[HSEsol] MnFePtNi3 (110) [No. 99], film 3.7 angstroms in thickness: work function = 4.54 eV
[HSE06] MgCu2SiS4 [Pmn21], W substituting for Cu, 1 in 8: lattice constant a = 7.671 Å, lattice constant b = 6.463 Å, lattice constant c = 6.159 Å, mean distance from the doped site to its 4 nearest neighbours = 2.364 Å, change in volume per atom = 0.575 %
[WC] Ti3W (001) [No. 63], film 8.8 angstroms in thickness: work function = 3.74 eV
[PBEsol+SOC] scheelite-type hafnium germanate, lithium dopant on a germanium site, 1-in-8 replacement: net spin moment of the cell = 2.999 μB, largest spin moment on one atom = 0.404 μB, largest orbital moment on one atom, in size = 0.002 μB
[HSE06] elemental silicon-I, chlorine substitutional, 1-in-32 replacement: calculated gap between filled and empty levels = 0.000 eV, net spin moment of the cell = 1 μB, largest spin moment on one atom = 0.090 μB
[HSE06] Sr2Al3Sn [No. 166], gallium dopant on an aluminum site, 1-in-12 replacement: density of states within about 0.4 eV of the Fermi level = 0.327 states/eV per atom
[rev-vdW-DF2] LaPdHg [P-62m], (10-10) surface, 13.4 Å film: density of states within about 0.2 eV of the Fermi level = 0.763 states/eV per atom
[PBEsol] ScGeSbTe4 [P1], neutral Ge vacancy (site 2 of 2), 28-atom cell: mean outward shift of the defect site's first shell of neighbours = 0.037 Å, largest shift of a host atom = 1.075 Å
[PBEsol] Zn4O3S (100) [No. 121], film 11.9 angstroms in thickness: calculated band gap = 0.23 eV
[PBEsol] C14 Laves phase TaCo2 (remark: doubtful: it includes the strain energy of another functional's geometry): formation energy = -0.24 eV/atom
[r2SCAN+SOC] Rb2ZnGe (010) [No. 63], film 19.6 angstroms in thickness (remark: doubtful: it includes the strain energy of another functional's geometry): surface energy = 0.47 J/m2
[r2SCAN+D3(BJ)-ATM+SOC] La4AgGa [No. 124], neutral antisite gallium on the lanthanum sublattice, 24-atom supercell, elemental reference states: formation energy = -0.19 eV
[HSE06] Ba4AgZn3 [No. 25], neutral silver vacancy, 32-atom supercell, elemental reference states (remark: doubtful: it includes the strain energy of another functional's geometry): formation energy = 0.84 eV
[r2SCAN+SOC] Ta4B3Sn [No. 194]: density of states within about 0.4 eV of the Fermi level = 0.231 states/eV per atom
[SevenNet-0 (machine-learned potential)] Ba3O [No. 67] (remark: doubtful: it relaxed to a cell whose proportions differ from the given one's by over 8%): formation energy = -1.30 eV/atom
[rev-vdW-DF2] CuAg3N4C4O4 [No. 2]: density = 3.818 g/cm³, mean distance to the nearest neighbour = 1.425 Å, lattice constant a = 5.689 Å, mean distance from Ag to its 2 nearest neighbours = 2.165 Å, mean distance from Cu to its 2 nearest neighbours = 1.887 Å
[PBEsol] CoPtCu (110) [No. 99], film 7.6 angstroms in thickness: surface energy = 2.21 J/m2
[r2SCAN] Ca2Ru3CoB4 [No. 115]: density of states within about 0.4 eV of the Fermi level = 0.422 states/eV per atom
[PBEsol] HgZnSe2 [I-42d], In substituting for Hg, 1 in 10: substitution energy = -0.09 eV
[HISS] NdRhSi3 [No. 107]: density of states within about 0.4 eV of the Fermi level = 0.239 states/eV per atom, spin polarisation near the Fermi level = 0.26 %, largest spin moment on one atom = 3.018 μB
[LDA] TiNi5Cu2 (100) [No. 139], film 3.6 angstroms in thickness (remark: doubtful: it includes the strain energy of another functional's geometry): surface energy = 2.95 J/m2
[PET-OMat-S (machine-learned potential)] In3Sb2 [No. 164]: volume = 31.9 Å³/atom
[r2SCAN] SrIrSi [No. 129]: calculated band gap = 0.00 eV
[r2SCAN] Sr3InO [No. 51], neutral oxygen vacancy, 30-atom supercell, elemental reference states: formation energy = 5.68 eV
[WC] Ba3Ga2Ge2 [Immm], (010) surface, 12.4 Å film: density of states within about 0.2 eV of the Fermi level = 0.527 states/eV per atom
[HSEsol+SOC] Ga2STe2 (100) [No. 44], film 10.3 angstroms in thickness: calculated smallest direct gap = 2.272 eV
[HSE06] La5Si3O [No. 69], fluorine dopant on an oxygen site, 1-in-4 replacement (remark: doubtful: the cells may differ in a second way, such as a distortion that only some of them made, so their differences needn't come from the stated change): density of states within about 0.4 eV of the Fermi level = 0.658 states/eV per atom
[r2SCAN] CaHfIr [P4/nmm]: formation energy = -0.67 eV/atom
[HSEsol] MgLaAu4Zn2 [R-3m], Li substituting for Mg, 1 in 4: density of states within about 0.4 eV of the Fermi level = 0.367 states/eV per atom
[MACE-MPA-0 (machine-learned potential)] Be12Fe [No. 139], copper dopant on an iron site, 1-in-4 replacement: substitution energy = 1.11 eV
[r2SCAN] niobium monoselenide [No. 187]: calculated band gap = 0.00 eV
[r2SCAN] In3Al2PAs4 [No. 44], selenium dopant on an arsenic site (site 4 of 4), 1-in-20 replacement: lattice constant a = 4.153 Å, lattice constant b = 4.186 Å, lattice constant c = 29.60 Å, mean distance from the doped site to its 4 nearest neighbours = 2.719 Å, change in volume per atom = 0.826 %